Simulation summary

Crystal; Case; Functional; Remark; Result
near-interfacial O_i defect in an a-HfO2/a-InGa3Zn2O8 stack; site in a-HfO2 at 0.7 Å from interface no. 1, bound to 1 O in the +2 state and to 2 Hf plus 2 Zn in the -2 state; HISS; "one site in one model; a metastable level in HSE06; includes a wider rearrangement of the stack; not converged with the cell's size; the same calculation in HSE06 missed its lab check"; transition level above valence band of amorphous InGa3Zn2O8 (0/-1) 2.90 eV
interstitial O near the interface of amorphous Al2O3 on amorphous InGa3Zn2O8; 2.9 Å into the amorphous Al2O3 from interface 2, bonded to 2 O at charge +2, bonded to 3 Al at charge -2; HISS; "one site in one model; the same calculation in HSE06 missed its lab check"; transition level above valence band of amorphous InGa3Zn2O8 (0/-2) 2.83 eV